## rhombohedral ScLaBiFeO6 (R3, rhombohedral), biaxial ε∥ = +0.8%, (0001) plane
PBE results
maximum local spin moment: 4.127 Bohr magnetons

## tetragonal InAlPSb (P-4m2, tetragonal)
SevenNet-l3i5 (machine-learned potential) results
atomic volume: 28 Å^3/atom